Computed values

At the r²SCAN with the gap of HSE06, with independent particles level, La3ScO6 [R-3] shows a highest principal refractive index n_max (λ → ∞) of 1.97 and a WDD single-effective-oscillator energy Eo of 9.8 eV.

At the r²SCAN+rVV10 level, the (100) facet of LaPtRh₃SbTe₃Y₃ [#38] shows an E_surf of 1.29 J m⁻².